When Y5AsP3 [Cm] is calculated with r2SCAN, the E_f is -1.63 eV per atom.